Calculated properties

DFT (PBEsol) predicts that SiPbN2F2 in Cmmm, No. 65 (under an applied pressure of 2.5 GPa) has a longest distance from Pb to its first shell of neighbours of 2.013 Å and a change in volume of -1.605 %. r2SCAN meta-GGA gives Pb6S5Se in C2/m (at 1 GPa) a longest distance from Pb to its first shell of neighbours of 3.036 Å and a change in volume of -1.685 %. DFT (PBEsol) gives SnPb2S3 in Immm (+3% biaxial strain in the (001) plane) a longest distance from Pb to its first shell of neighbours of 3.013 Å and a strain normal to the (001) plane of -2.197 %. DFT (PBEsol) predicts that Cs2Pb2Cl3IBr2 in Pmm2 (-1% biaxial strain in the (001) plane) has a longest distance from Pb to its first shell of neighbours of 3.063 Å and a strain normal to the (001) plane of 0.459 %. r2SCAN meta-GGA gives Sn2PbSi5 in Cmm2, No. 35 a longest distance from Pb to its first shell of neighbours of 2.770 Å. DFT (PBE) predicts that SnGe6Pb in Pm (-1% biaxial strain in the (100) plane) has a longest distance from Pb to its first shell of neighbours of 2.734 Å and a strain normal to the (100) plane of 0.524 %. DFT (PBEsol) gives Mg2Pb3S4Se in Imm2, No. 44 (+1% (001) biaxial strain) a longest distance from Pb to its first shell of neighbours of 3.151 Å and a strain normal to the (001) plane of -0.679 %. DFT (PBE) predicts that ScPb2NbO6 in Amm2 (-2% biaxial strain in the (100) plane) has a longest distance from Pb to its first shell of neighbours of 2.485 Å and a strain normal to the (100) plane of 1.400 %. DFT (PBE) gives Pb3Se2Te in Immm (-1.6% uniaxial strain along [010]) a longest distance from Pb to its first shell of neighbours of 3.265 Å and a mean transverse strain of 0.128 %. DFT (PBEsol) predicts that Pb3S2Se in Immm (-0.75% uniaxial strain along [100]) has a longest distance from Pb to its first shell of neighbours of 3.036 Å and a mean transverse strain of 0.243 %. DFT (PBEsol) predicts that Pb2HfTiO6 in Pmm2, No. 25 (-1% (100) biaxial strain) has a longest distance from Pb to its first shell of neighbours of 2.886 Å and a strain normal to the (100) plane of 0.710 %.